DFT results

rev-vdW-DF2 run on chd adsorbed on Rh(111) precovered with 1.9 (Cp) per nm², 1.57 nm² cell, chd: 1,3-cyclohexadiene finished: shortest C–Rh bond length between adsorbate and surface = 2.12 Å, longest C-C bond length in the adsorbate = 1.53 Å